First-principles data

DFT-r2SCAN run on ZrAu₇ (space group Fm3̄m) finished: volume = 18.1 A^3/atom
DFT-r2SCAN run on W₅S₈ (space group C2/m) finished: volume = 17.3 A^3/atom
rVV10 run on In₄PbGe₃Te₄ (space group Pm) finished: volume = 34.5 A^3/atom
DFT-HSE06 run on HfZr3Sb2As2 (space group P3m1) finished: volume = 21.9 A^3/atom
PET-OMat-S (machine-learned potential) run on GdHgGa (space group P6₃/mmc), under uniaxial strain of +1% in the [11̄00] direction finished: volume = 23.3 A^3/atom
DFT-r2SCAN run on TaTiCo₆ (space group Pmm2), (001) plane strained biaxially by -1% (remark: doubtful) finished: volume = 11.9 A^3/atom
DFT-r2SCAN run on VMoPt₄ (space group Pmmm) finished: volume = 14.8 A^3/atom
DFT-PBEsol run on Ga₅BN₅P (space group Cm) finished: volume = 11.6 A^3/atom
HSE06+D3 run on ZnAs₂Te (space group R3m) finished: volume = 24.6 A^3/atom
DFT (LDA) run on zinc titanium nitride (ZnTiN₂) (space group I4̄2d) finished: volume = 11.5 A^3/atom
HISS run on Sr₆IrO (space group P3̄1m), under uniaxial strain of +1.6% in the [0001] direction finished: volume = 41.0 A^3/atom
PET-OMat-S (machine-learned potential) run on Ru₆Co (space group R3̄m), P = 1.5 GPa finished: volume = 14.1 A^3/atom